We ran DFT-r2SCAN on an In atom (neighbours O at 2.05, 2.11, 2.17, 2.21 and 2.25 Å; nearest metal Zn at 3.09 Å; 4.68 Å from the defect) at an O vacancy (charge +1; the missing O was bonded to 2 In, 1 Ga and 1 Zn; nearest metals In at 1.7 Å, In at 1.9 Å, Ga at 2.2 Å, Zn at 3.0 Å and Ga at 3.4 Å) in amorphous In-Ga-Zn-O (In:Ga:Zn = 3:1:2) (remark: not checked against measurements; a learned potential made the glass; it may ionize in a larger cell; this method's Ga and In couplings were 30 to 70% too small in two measured radicals; the isotropic part lacks core polarization; this form is never the stable one in HSE06) and found that its A_iso(¹¹⁵In) is 67.2 MHz, its smallest-magnitude eigenvalue of the In-115 hyperfine matrix is 66.2 MHz, its principal ¹¹⁵In hyperfine coupling constant of intermediate magnitude is 66.5 MHz and its ¹¹⁵In hyperfine coupling tensor principal component (largest in magnitude) is 68.8 MHz.

We ran DFT (LDA) on cation-deficient wurtzite Zn₀.₆₇Mg₀.₃₃O with 2.08% of cation sites vacant to compensate Ti on 2.08% of cation sites (stress-free, one quasi-random Zn30Mg16TiO48 cell, uniform polarization reversal through the layered hexagonal structure) (remark: the same calculation in r2SCAN+rVV10 missed its lab check; real films switch at far lower fields) and found that its intrinsic coercive field from the maximum slope of the switching path, forward is 9.5 MV/cm and its intrinsic coercive field from max. dE/dP along the path, backward switching is 4.9 MV/cm.

When the anatase polymorph of TiO₂ with substitution of 1 Ti by Ca and 2 O by F in every 8 formula units (lowest arrangement found, stress-free, space group P-42m) is calculated with r2SCAN+rVV10 (remark: not checked against measurements), the shortest unit-cell edge is 3.782 Å, the intermediate unit-cell length is 3.782 Å, the length of the longest unit-cell vector is 10.314 Å, the volume per formula unit is 36.89 Å3 and the maximum atomic displacement from ideal positions is 0.74 Å.

We ran optB88-vdW//r2SCAN+rVV10 on a full inhibitor layer of benzotriazole (bound by benzotriazole + NH2* → C6H4N3* + NH3) on NH₂/NH-terminated amorphous Si₃N₄ (4.3 NH₂/nm², 4.3 NH/nm²) (1.16 nm² cell, 3.4 molecules per nm²) (remark: r2SCAN+rVV10 missed its lab check on layers' densities and losses; one patch of a glass that a learned potential made; the slab has a lower form) and found that its layer-averaged reaction energy per molecule is -0.43 eV and its re-adsorption reaction energy of the least strongly bound molecule is -0.22 eV.

When a gold adatom on molybdenum (110) is calculated with r2SCAN+rVV10, the closest Mo separation at the energetically most favourable adsorption site is 2.68 Å, the elevation above the unadsorbed surface's outermost atom at the energetically lowest site is 2.10 Å, the net atomic charge from Bader analysis at the most stable site is -0.57 e and the adatom local spin magnetic moment, magnitude, by Hirshfeld analysis at the energetically most favorable site is 0.00 μB.

We ran HSE06 on r2SCAN geometries on an O atom (bonded to 2 In, 1 Ga and 1 Zn; to 1 In, 1 Ga and 1 Zn without the defect; 3.57 Å from the defect) at an O vacancy holding one H (charge -1; as H on metal; the missing O was bonded to 2 In and 2 Zn; nearest metals Zn at 1.5 Å, Zn at 2.1 Å, In at 2.5 Å, In at 2.5 Å and In at 2.9 Å) in amorphous In-Ga-Zn oxide (In:Ga:Zn = 2:1:1) (remark: such values missed their lab check; a learned potential made the glass; it may ionize in a larger cell; metals trap two of the electrons, and in HSE06 such forms are almost never as stable as charge +1; includes a lasting rearrangement of the glass) and found that its ¹⁷O quadrupole coupling constant (C_Q) is -3.20 MHz.

When the aqueous cleavage of the Si-O bond of SiF3-OB(OH)2 (a cluster model of borosilicate glass) by OH⁻ (3 further explicit waters, etchant at 1 mol/L, associative path) is calculated with ωB97M-V/SMD//B3LYP-D4 (remark: this method missed its lab check), the Eel(reactant complex) − Eel(separated reactants) is -80.0 kJ mol⁻¹, the electronic energy of TS1 (Si–O bond formation and H transfer) relative to the separated reactants is -76.4 kJ mol⁻¹, the electronic energy of the first intermediate (adduct) relative to the separated reactants is -167.4 kJ mol⁻¹, the electronic energy of TS2 (Si–O bond formation) relative to separated reactants is -133.6 kJ mol⁻¹, the electronic energy ΔE of intermediate 2 (adduct) referenced to the free reactants is -150.0 kJ mol⁻¹ and the electronic energy of the third transition state relative to the separated reactants (Si-O breaks and 3 H transfers) is -103.6 kJ/mol.

We ran vdW-DF2 on COS adsorbed on Ru(0001), with a quarter layer of O in hcp hollows (2×2) (coverage 0.99 per nm², reacted: split into CO (on Ru) and S (on Ru), 1 S-C bond opened) (remark: not checked against measurements; other products may be lower) and found that its reactive chemisorption energy, gas-phase reference (negative = exothermic) is -2.65 eV.

When interstitial Re in diamond cubic Si (Fd-3m) (net spin 1 μB at charge 0 and 2 μB at charge -1) is calculated with DD-r2SCAN (remark: the spin is unsure; such values missed their lab check), the structural relaxation energy of the q = 0 state from the atomic positions of the q = -1 state is 0.02 eV, the Huang–Rhys factor in charge state 0, starting from the geometry of charge state -1 is 0.75, the effective phonon energy at charge 0, 0/-1 configuration coordinate is 30 meV, the structural relaxation energy of the q = -1 state from the atomic positions of the q = 0 state is 0.02 eV, the Huang–Rhys factor in charge state -1, starting from the geometry of charge state 0 is 0.73 and the effective phonon energy at charge -1, 0/-1 configuration coordinate is 30 meV.

When the gas-phase reaction PtF2 → PtF + F is calculated with optB88-vdW//PBE0-D3(BJ) (remark: not checked against measurements; spin-orbit coupling is treated only roughly), the ΔHr(T = 298 K) is 479.4 kJ mol⁻¹.

When the protolytic equilibrium [Ta(C₄H₄O₆)(OH)₃(H₂O)] ⇌ H⁺ + [Ta(C₄H₃O₆)(OH)₃]⁻ + H₂O in aqueous medium (ligand, in any protonation state: L-tartrate) is calculated with ωB97M-V/SMD//B3LYP-D4 with no outer waters and a literature proton hydration energy (remark: this method missed its lab check; the method's mean absolute error on like measurements is 4.1 log units), the pK_a at 25 °C is -1.7 and the standard Gibbs free energy of reaction at 25 °C is -9.6 kJ mol⁻¹.

We ran r2SCAN-D4//PBE0-D3(BJ) on the gas-phase reaction MoH2Cp2 → MoCp2 + H2 (remark: not checked against measurements) and found that its ΔHr(T = 298 K) is 114.9 kJ mol⁻¹.

We ran DFT-HSE06 on N on O's site in monoclinic HfO2 (P21/c) (on the O site with 3 Hf neighbours at a mean 2.08 Å, net spin 0 μB at charge +3 and 1 μB at charge +2, in a metastable form at charge +2) (remark: one charge is never the lowest (negative U); a lower electronic state was found; the carrier changes its orbital on the way; one vibration describes it poorly; the host also self-traps holes; such barriers missed their lab check, and real ones can be far lower) and found that its classical activation energy for hole capture at charge +2, from the CC diagram is 0.10 eV.

We ran ωB97M-V/SMD//B3LYP-D4 with no outer waters on the aqueous conversion of [Sb(C2O4)(OH)(H2O)] (distorted seesaw, singlet, ligand bound by 2 carboxyl O) to [Sb(C2O4)(OH)] (trigonal pyramidal, singlet, ligand bound by 2 carboxyl O) (balanced by liquid water; ligand, in any protonation state: oxalate) (remark: not checked against measurements) and found that its standard Gibbs energy change at 25 °C is 9.3 kJ mol⁻¹.

When gaseous Co(O)H2 (name: dihydridooxocobalt) is calculated with ωB97X-D3(BJ) (remark: a species has a lower, rearranged form; the neutral has a lower form), the stockholder (Hirshfeld) charge on Co is 0.33 e, the stockholder (Hirshfeld) charge on O is -0.27 e, the Hirshfeld atomic charge of each H is -0.03 e, the integrated spin density on the Co atom (Hirshfeld partitioning) is 0.80, the integrated spin density on the O atom (Hirshfeld partitioning) is 0.29 and the Hirshfeld Nα − Nβ for each H atom is -0.04.

When wurtzite ZnO doped with 8.33% Cd on the cation sites (stress-free, one quasi-random Zn44Cd4O48 cell) is calculated with r2SCAN+rVV10 (remark: the same calculation in HSE06 missed its lab check), the calculated Eg (counting any defect levels) is 1.0 eV.

When GaN in the P63mc structure containing 6.1×10²⁰ tellurium impurities per cubic centimeter on 1.39% of the nitrogen lattice positions (periodic array of neutral dopants, at the undoped r2SCAN lattice, no spin-orbit coupling) is calculated with LAK on r2SCAN geometries (remark: the same calculation in HSE06 missed its lab check), the height of the Fermi level above the valence band top is 3.554 eV, the absorption-edge blueshift is 0.976 eV, the electron effective mass from the plasma frequency is 0.378 m0 and the unscreened plasma frequency is 1.49 eV.

We ran rev-vdW-DF2 on CH₄/Rh(111) and found that its intramolecular C–H bond length of the adsorbed species is 1.10 Å.

When a Ga atom (bonded to 4 O; 3.59 Å from the defect) at an O vacancy holding one H (charge +1; as H on metal; the missing O was bonded to 3 In; nearest metals In at 2.0 Å, In at 2.1 Å, In at 2.2 Å, In at 3.2 Å and Ga at 3.6 Å) in amorphous In-Ga-Zn oxide (In:Ga:Zn = 3:1:1) is calculated with DFT-r2SCAN (remark: such values missed their lab check; a learned potential made the glass), the ⁷¹Ga quadrupole coupling C_Q (eQV_zz/h) is -18.1 MHz and the EFG asymmetry parameter η is 0.29.

We ran RPBE//rev-vdW-DF2 on SiFI₃/NiSi(111) with mixed Ni/Si termination (remark: the same calculation in rev-vdW-DF2 missed its lab check) and found that its Ead (negative = bound) is 0.30 eV and its formation energy (gas-phase reference states: HF, SiH₄, HI, H₂) is -2.51 eV.

When NH₂ adlayer/MoSi₂(10-11) (hexagonal phase, Si-terminated) (1.07 nm² cell) is calculated with r2SCAN+rVV10//rev-vdW-DF2 (remark: not checked against measurements; the surface itself rearranges; lies above a mixture of thinner and denser layers in rev-vdW-DF2), the adlayer formation energy per adsorbate at 5.6/nm², with gaseous NH₃ and H₂ as reference states is -0.94 eV.

We ran DFT-PBEsol on Co (P6₃/mmc) (under a constant hydrostatic pressure of 4 GPa, in tension along [2-1-10], other stresses relaxed, stress and strain counted from the hydrostatic state) and found that its shortest Co–Co bond length at peak stress among bonds present in the unstrained crystal is 2.41 Å and its length of the longest original Co–Co bond at the stress maximum is 2.65 Å.

When H at the Σ7 (321)[-111] symmetric tilt grain boundary in fcc Cu (most stable interstitial site, one solute atom per 0.96 nm²) is calculated with DFT-r2SCAN (remark: this method missed its lab check), the impurity segregation energy, bulk Cu interstitial site as zero (negative = exothermic segregation) is -0.16 eV.

When the reactant complex of the gas-phase oxidative addition Rh(C2H4)(acac) + SiH2Cl2 → Rh(SiH2Cl)(C2H4)(acac)Cl (singlet; acac: acetylacetonate) is calculated with r2SCAN-D4//ωB97X-D3(BJ) (remark: not checked against measurements), the enthalpy change from the free reactants at 298 K is -200.1 kJ mol⁻¹.

We ran rev-vdW-DF2 on the CH₃(ads) layer on HfSi(210) (Si-term., b < c < a) (1.07 nm² cell) (remark: not checked against measurements; at best metastable in rev-vdW-DF2; a forced packing, past saturation) and found that its average chemisorption or physisorption energy per adsorbate at 13.1 per nm², negative if bound is -1.16 eV.

We ran LC-ωPBE-D3(BJ)/SMD//B3LYP-D4 with no outer waters and a literature proton hydration energy on the aqueous equilibrium [VO2Cl2]⁻ + H2O ⇌ [VO2Cl2(OH)]²⁻ + H⁺ (remark: the same calculation in ωB97M-V/SMD missed its lab check; the method's mean absolute error on like measurements is 4.1 log units) and found that its pK_a at 25 °C is 14.4.

We ran HSE06 on r2SCAN geometries on a Ga atom (bonded to 5 O; 3.59 Å from the defect) at an O vacancy (charge 0; the missing O was bonded to 2 Ga and 1 Zn; nearest metals Ga at 1.6 Å, Ga at 1.8 Å, Zn at 2.5 Å, Ga at 3.0 Å and Ga at 3.3 Å) in amorphous Ga-Zn-O with Ga:Zn = 5:1 (remark: such values missed their lab check; a learned potential made the glass) and found that its ⁷¹Ga quadrupole coupling C_Q (eQV_zz/h) is -18.5 MHz.

We ran DFT-PBEsol on disorder due to antisite defects in Rh2 Si1 (Pnma) (long-range order parameter 0.74, where 1 is ordered and 0 random) (remark: the perfect host distorts too) and found that its closest Si···Si contact is 2.41 Å, its closest Si···Rh contact is 2.24 Å and its closest Rh···Rh contact is 2.47 Å.

We ran r2SCAN+rVV10 on Ag single atom on defective free-standing 1H-MoSe₂ monolayer with a four-atom vacancy (1 Mo + 3 neighbouring Se) cut from the upper side (at its deepest site) and found that its vertical displacement from the sheet midplane, upward positive is -0.28 Å, its net atomic charge of Ag from Bader analysis is 0.15 e, its atomic moment of silver by Hirshfeld analysis is 0.04 μB, its N↑ − N↓ is 1 μB, its closest Ag–Se distance is 2.47 Å and its closest Ag–Mo distance is 3.13 Å.

When a surface Ni atom (bonded to 6 Al and 4 Ni, and to C of the adsorbate; level with the adsorbate-free surface's top heavy atom) beside intact adsorbed CO on clean NiAl(110) (coverage 1.08 per nm²) is calculated with r2SCAN+rVV10, the smallest bonded Ni–Al distance is 2.52 Å, the longest Ni–Al bond is 2.54 Å, the smallest bond length d(Ni–Ni) is 2.90 Å, the longest Ni-Ni bond distance is 2.92 Å and the d(Ni–C_ads) is 1.75 Å.

When C interstitial at the 1/2⟨110⟩ edge dislocation in Ir (Fm-3m) (Burgers vector 1/2⟨110⟩, line along ⟨112⟩, glide plane (111), one defect per 9.4 Å of line) is calculated with r2SCAN on PBEsol geometries (remark: this method missed its lab check in other metals), the defect–dislocation interaction energy, with attraction counted as positive is 1.85 eV.

We ran r2SCAN+rVV10 on a surface O atom (bonded to H and Al, and to Si of the adsorbate; 0.3 Å below the adsorbate-free surface's top heavy atom) beside intact adsorbed SiH2 on amorphous Al2O3 with 7.2 OH per nm² (coverage 0.90 per nm²) (remark: one small patch, and a learned potential made the glass; the surface is metastable, as it has a lower form; at best metastable, as a reacted form is lower; a bond of the surface opens) and found that its O–H bond length is 0.96 Å, its O–Al bond length is 1.84 Å and its d(O–Si_ads) is 1.86 Å.